Calculated properties

We ran GFN1-xTB (tight binding) on rock-salt aluminium arsenide (+1.5% equibiaxial strain in (001)) and found that its energy relative to the unstrained cell is 5.311 meV/atom and its mean in-plane stress, positive in tension is 3.045 GPa.